Computed values

formula; symmetry; method; mean density of states in a window of roughly ±0.2 eV centred on E_F [states/eV per atom]; average Fermi velocity [10⁵ m/s]
intermetallic TaTi2Ru; P4/mmm, No. 123; r2SCAN+rVV10; 0.860; 3.915